With r2SCAN, we obtain for Al$_2$Ge$_2$O$_7$ [#2] a formation energy of -2.47 eV per atom. With r2SCAN, we obtain for TaOsIr [Pnma] a formation energy of -0.31 eV per atom. With HSE06, we obtain for KNaGa$_2$O$_4$ [#7] a formation energy of -1.90 eV per atom. Calculations on Ac2TiO5 [Pna21] with r2SCAN yield a formation energy of -3.65 eV per atom.